First-principles data

MoReS₄ in P6̄m2 was studied in PBE+D3(BJ), where its ρ equals 6.674 g cm⁻³, its nearest-neighbor distance averaged over all atoms equals 2.398 angstrom, its cell parameter a equals 3.143 angstrom, its c-axis lattice parameter equals 11.94 angstrom and its mean bond length between the S site and its 3 nearest neighbours equals 2.398 angstrom. Within DFT-PBEsol, Sr2PtO2S2 in I4/mmm is found to have a ρ of 6.302 g cm⁻³, a nearest-neighbor distance averaged over all atoms of 2.340 angstrom, a cell parameter a of 4.143 angstrom, a c-axis lattice parameter of 14.32 angstrom and a mean bond length between the Pt site and its 4 nearest neighbours of 2.071 angstrom.